PBEsol predicts that diffusion of the pair of substitutional B and a vacancy on Si sites in bulk tetragonal MoSi2 (remark: the same calculation in r2SCAN missed its lab check) has a migration energy of 0.61 eV.